At the HSE06 ΔSCF on r2SCAN geometries level, Se on S's site in 2H-WS2 (P63/mmc) (2H polytype, at the measured lattice, charge 0, atom: W with 5 S at 2.40 Å and 1 Se at 2.52 Å, 2.5 Å from the defect) (remark: such values missed their lab check, which had only other elements) shows a ΔBE(W 4f) vs. defect-free bulk of -0.07 eV.

At the r2SCAN ΔSCF level, a W atom (bonded to 2 O at 2.08 to 2.09 Å and 9 W at 2.70 to 3.23 Å; bonded to the added O; in the electrode's outer plane) at interstitial O (1.5 Å into the monoclinic HfO2(010) from the electrode's outer plane) in a stack of W(110)/monoclinic HfO2(010)/W(110) with an excess of 5.6 O atoms nm⁻² (remark: atoms' shifts narrowly missed their lab check; one small model of the interface) shows a W 4f chemical shift relative to the same atom in the absence of the defect of 0.40 eV.